Computed values

Within DFT (r2SCAN), a Ga atom (with a share of the trapped electrons; neighbours O at 1.90, 1.91 and 1.91 Å; nearest metal Ga at 2.47 Å; 1.51 Å from the defect) at an O vacancy with one H 2.8 Å away (charge -1; as H on metal; the missing O was bonded to 3 Ga; the metals nearest to the vacant site are Ga at 1.5 Å, Ga at 1.6 Å, Ga at 2.3 Å, Ga at 2.9 Å and Ga at 3.1 Å) in Ga-Zn-O in the amorphous phase (Ga:Zn at. ratio 5:1) (remark: not checked against measurements; a learned potential made the glass; metals trap two of the electrons; without the cell's charged background, about 0.2 eV higher per unit of positive charge; with the core hole its sign may differ) is found to have an initial-state Ga 1s core-level binding energy shift relative to the Ga average in the defect-free film of -0.35 eV and a Ga 1s binding energy shift in the initial-state approximation, relative to the same atom without the defect of -0.19 eV. Within DFT (r2SCAN), a Ga atom (bonded to 5 O; 3.70 Å from the defect) at interstitial H (charge +1; as a hydroxyl; nearest metals Ga at 2.4 Å, Zn at 2.5 Å, Ga at 3.1 Å, Ga at 3.2 Å and Ga at 3.3 Å) in amorphous multicomponent oxide with In, Ga and Zn cations in a mole ratio of 1:4:1 (remark: not checked against measurements; a learned potential made the glass; includes a lasting rearrangement of the glass; without the cell's charged background, about 0.2 eV higher per unit of positive charge; with the core hole its sign may differ) is found to have an initial-state Ga 1s core-level binding energy shift relative to the Ga average in the defect-free film of 0.25 eV and a Ga 1s binding energy shift in the initial-state approximation, relative to the same atom without the defect of 0.00 eV. Within DFT (r2SCAN), a Ga atom (bonded to 4 O; 3.30 Å from the defect) at interstitial H (charge +1; as a hydroxyl; nearest metals Zn at 2.3 Å, Ga at 2.4 Å, Zn at 2.8 Å, Ga at 3.0 Å and Ga at 3.1 Å) in Ga-Zn-O in the amorphous phase (Ga:Zn at. ratio 2:1) (remark: not checked against measurements; a learned potential made the glass; without the cell's charged background, about 0.2 eV higher per unit of positive charge; with the core hole its sign may differ) is found to have an initial-state Ga 1s core-level binding energy shift relative to the Ga average in the defect-free film of -0.10 eV and a Ga 1s binding energy shift in the initial-state approximation, relative to the same atom without the defect of -0.03 eV. Within DFT (r2SCAN), a Ga atom (bonded to 4 O; 3.71 Å from the defect) at an O vacancy holding one H (charge -1; as H on metal; the missing O was bonded to 3 Ga; nearest metals Ga at 1.6 Å, Ga at 2.1 Å, Ga at 2.9 Å, In at 3.1 Å and In at 3.4 Å) in In-Ga-O in the amorphous phase (In:Ga at. ratio 1:2) (remark: not checked against measurements; a learned potential made the glass; metals trap two of the electrons, and in HSE06 such forms are almost never as stable as charge +1; includes a lasting rearrangement of the glass; without the cell's charged background, about 0.2 eV higher per unit of positive charge; with the core hole its sign may differ) is found to have an initial-state Ga 1s core-level binding energy shift relative to the Ga average in the defect-free film of 0.23 eV and a Ga 1s binding energy shift in the initial-state approximation, relative to the same atom without the defect of -0.15 eV. A Ga atom (bonded to 4 O; 3.38 Å from the defect) at an O vacancy holding one H (charge -1; as H on metal; the missing O was bonded to 1 In and 2 Ga; nearest metals Ga at 1.4 Å, Ga at 1.6 Å, In at 2.4 Å, Ga at 2.9 Å and Ga at 3.4 Å) in amorphous In-Ga oxide (In:Ga = 1:5) was studied in DFT (r2SCAN) (remark: not checked against measurements; a learned potential made the glass; metals trap two of the electrons, and in HSE06 such forms are almost never as stable as charge +1; without the cell's charged background, about 0.2 eV higher per unit of positive charge; with the core hole its sign may differ), where its initial-state Ga 1s core-level binding energy shift relative to the Ga average in the defect-free film equals 0.11 eV and its Ga 1s binding energy shift in the initial-state approximation, relative to the same atom without the defect equals -0.03 eV. Within DFT (r2SCAN), a Ga atom (bonded to 4 O; 3.71 Å from the defect) at an O vacancy (charge 0; the missing O was bonded to 1 In and 2 Ga; nearest metals Ga at 1.4 Å, In at 1.9 Å, Ga at 2.2 Å, In at 3.6 Å and Ga at 3.7 Å) in In-Ga-O in the amorphous phase (In:Ga at. ratio 1:1) (remark: not checked against measurements; a learned potential made the glass; with the core hole its sign may differ) is found to have an initial-state Ga 1s core-level binding energy shift relative to the Ga average in the defect-free film of 0.16 eV and a Ga 1s binding energy shift in the initial-state approximation, relative to the same atom without the defect of 0.18 eV. A Ga atom (bonded to 4 O; 2.83 Å from the defect) at interstitial H (charge -1; as H on metal; nearest metals In at 1.8 Å, Ga at 2.5 Å, Ga at 2.8 Å, Ga at 2.9 Å and Ga at 3.0 Å) in amorphous In-Ga oxide (In:Ga = 2:1) was studied in DFT (r2SCAN) (remark: not checked against measurements; a learned potential made the glass; usually not the lowest form at this charge; includes a lasting rearrangement of the glass; without the cell's charged background, about 0.2 eV higher per unit of positive charge; with the core hole its sign may differ), where its initial-state Ga 1s core-level binding energy shift relative to the Ga average in the defect-free film equals 0.25 eV and its Ga 1s binding energy shift in the initial-state approximation, relative to the same atom without the defect equals -0.01 eV.